First-principles data

According to PBEsol, the anatase polymorph of TiO2 with 1 Zn and 1 W incorporated substitutionally at Ti sites for every 8 formula units (lowest-energy configuration found, relaxed to zero stress, space group P-42m, parent anatase axes with a ≤ b, single domain at 0 K and constant strain) (remark: the same calculation in r2SCAN+rVV10 missed its lab check) has a mean static permittivity of 43.7, a static permittivity along a of 53.6, a static permittivity along b of 53.6 and a static permittivity along c of 24.0.